formula & symmetry & method & magnetic moment [μ_B/atom] \\
\hline
CaYC4 & I41/amd & r2SCAN meta-GGA & 0.0 \\
GaY & Cmcm, No. 63 & r2SCAN meta-GGA & 0.1 \\
SnPdNa$_{2}$ & F$\bar{4}$3m, No. 216 & r2SCAN+rVV10 & 0.0 \\
famatinite Cu$_{3}$SbS$_{4}$ & - & r2SCAN meta-GGA & 0.0 \\
Be$_{9}$Co$_{2}$B & R3m, No. 160 & r2SCAN meta-GGA & 0.0 \\
Mg4InGa3Sb4Se4 & Pm & r2SCAN+rVV10 & 0.0 \\
MgNaB$_{4}$ & P6/mmm, No. 191 & r2SCAN meta-GGA & 0.0 \\
ZnSnB$_{2}$O$_{6}$ & R$\bar{3}$, No. 148 & HSE06 hybrid DFT & 0.0 \\
WS$_{2}$ (tungsten(IV) sulfide) & P$\bar{6}$2c, No. 190 & r2SCAN+rVV10 & 0.0 \\
MgI$_{2}$ (magnesium diiodide) & Ibam, No. 72 & HSE06+D3 & 0.0 \\
PbTl$_{2}$O$_{2}$ & Cm, No. 8 & rev-vdW-DF2 & 0.0 \\
Ti$_{2}$NiO$_{5}$ & C2/c, No. 15 & r2SCAN meta-GGA & 0.0 \\
Ta$_{5}$Ge$_{3}$ & I4/mcm, No. 140 & r2SCAN meta-GGA & 0.0 \\
CdV$_{2}$O$_{6}$ (cadmium metavanadate) & C2/m, No. 12 & r2SCAN+U & 0.0 \\
PdNiMgSb & P4/nmm, No. 129 & r2SCAN meta-GGA & 0.0 \\
Ti$_{3}$MnMg$_{2}$O$_{8}$ & P2$_{1}$3, No. 198 & r2SCAN meta-GGA & 0.0 \\